{"formula": "ErScO2", "sg": "#166", "xc": "PET-OMat-S (machine-learned potential)", "volume [A^3/atom]": 16}
{"formula": "AlBNP", "sg": "#156", "case": "-1% uniaxial strain along [1-100]", "xc": "r2SCAN meta-GGA", "lowest zone-center optical phonon frequency (negative if imaginary) [cm⁻¹]": 193.2, "directionally averaged lattice thermal conductivity κL at room temperature [W m⁻¹ K⁻¹]": 217.5, "κ_lat ⊥ c at room temperature [W m⁻¹ K⁻¹]": 255.3, "κph ∥ c at room temperature [W m⁻¹ K⁻¹]": 141.7, "κl,avg (300 K, no isotope scattering) [W m⁻¹ K⁻¹]": 223.2}
{"formula": "VNi", "sg": "#11", "xc": "SevenNet-l3i5 (machine-learned potential)", "arithmetic mean of the Voigt and Reuss shear moduli [GPa]": 51.64, "E_VRH [GPa]": 142.9, "Poisson's ratio (Hill)": 0.384, "longitudinal sound velocity vl (polycrystalline) [km/s]": 5.946, "polycrystalline shear wave velocity [km/s]": 2.584, "θD^el [K]": 382.0}
{"formula": "Ga4NP2As", "sg": "Cm", "case": "+1.2% biaxial strain in the (001) plane", "xc": "SevenNet-0 (machine-learned potential)", "ΔE vs. the undeformed cell [meV atom⁻¹]": 1.850, "⟨σ∥⟩ (tension positive) [GPa]": 1.264}
{"formula": "Au3Ag4", "sg": "#71", "case": "+1.2% uniaxial strain along [010]", "xc": "r2SCAN meta-GGA", "theoretical Eg [eV]": 0.0}
{"formula": "CuAl", "sg": "P2/m", "xc": "rev-vdW-DF2", "near-Fermi-level density of states (DOS, window half-width ≈ 0.2 eV) [states/eV per atom]": 0.326}
{"formula": "cubic MnZrF6", "sg": "Fm-3m", "case": "+0.5% biaxial strain in the (001) plane", "xc": "PBE0", "highest spin magnetic moment among all atomic sites [μB]": 4.484, "ΔE vs. the undeformed cell [meV atom⁻¹]": 0.489, "⟨σ∥⟩ (tension positive) [GPa]": 0.880}
{"formula": "InAl2N3", "sg": "#119", "case": "at 5 GPa", "xc": "DFT (PBEsol)", "lowest zone-center optical phonon frequency (negative if imaginary) [cm⁻¹]": 155.0, "directionally averaged lattice thermal conductivity κL at room temperature [W m⁻¹ K⁻¹]": 98.77, "κ_lat ⊥ c at room temperature [W m⁻¹ K⁻¹]": 121.8, "κl,avg (300 K, no isotope scattering) [W m⁻¹ K⁻¹]": 99.49}
{"formula": "Ta3W2Nb", "sg": "#123", "xc": "SevenNet-l3i5 (machine-learned potential)", "C44 [GPa]": 34.03, "Poisson's ratio (Hill)": 0.414, "longitudinal sound velocity vl (polycrystalline) [km/s]": 4.057, "polycrystalline shear wave velocity [km/s]": 1.554, "θD^el [K]": 202.3}
{"formula": "SnPb3STeSe2", "sg": "Pmm2", "xc": "r2SCAN meta-GGA", "volume [A^3/atom]": 30}
{"formula": "AlB3P2Bi2", "sg": "#35", "xc": "PET-OMat-S (machine-learned potential)", "lowest zone-center optical phonon frequency (negative if imaginary) [cm⁻¹]": -131.8}
{"formula": "AlN", "case": "-1.2% biaxial strain in the (10-10) plane", "xc": "PET-OMat-S+D3(BJ) (machine-learned potential)", "directionally averaged lattice thermal conductivity κL at room temperature [W m⁻¹ K⁻¹]": 342.9, "κ_lat ⊥ c at room temperature [W m⁻¹ K⁻¹]": 351.3, "κph ∥ c at room temperature [W m⁻¹ K⁻¹]": 326.1, "κl,avg (300 K, no isotope scattering) [W m⁻¹ K⁻¹]": 343.4, "observed": "unstrained AlN (2H, P63mc): thermal conductivity = 2.85 W/(cm K), or 285 W/(m K); unstrained AlN (P63mc): thermal conductivity = 170 W/(m K) (packaging material); unstrained AlN (wurtzite, P63mc): thermal conductivity = 180 W/(m K) (ceramic)"}
{"formula": "chalcopyrite LiInTe2", "xc": "r2SCAN+D3(BJ)", "theoretical Eg [eV]": 2.0, "observed": "band gap = 1.46 eV (chalcopyrite)"}
{"formula": "NaMnSe2", "sg": "I-4m2", "xc": "DFT (PBEsol)", "remark": "without LO-TO splitting", "highest-frequency Γ mode without LO–TO splitting [cm⁻¹]": 275}
{"formula": "CsK2Tl3I6", "sg": "Cm", "xc": "r2SCAN meta-GGA", "volume [A^3/atom]": 47}
{"formula": "ZrRhSb", "sg": "#216", "case": "+1.5% biaxial strain in the (110) plane", "xc": "DFT (PBEsol)", "ΔE vs. the undeformed cell [meV atom⁻¹]": 6.767, "⟨σ∥⟩ (tension positive) [GPa]": 3.607}